Ru(0001), with a quarter layer of O in hcp hollows (2×2), surface Ru atom (bonded to 9 Ru, and to N of the adsorbate; 1.1 Å below the adsorbate-free surface's top heavy atom) beside intact adsorbed pyridine, coverage 0.99 per nm² by r²SCAN+rVV10 -> shortest Ru–Ru bond length 2.62 angstrom, largest bonded Ru–Ru distance 2.72 angstrom, distance from surface Ru to the bonded N atom of the adsorbate 2.21 angstrom